ZrGeSb (P4/nmm)
functional: HISS
calculated energy gap: 0.00 eV